compound & symmetry & theory & atomic volume [Å³ per atom] \\
\hline
Pt₃RhCu₂Al₆ & I4mm & r2SCAN+D3(BJ) & 13.5 \\